| formula | space group | functional | magnetic moment [μB/atom] |
|---|---|---|---|
| InMo₄S₈ | F-43m | r2SCAN | 0.1 |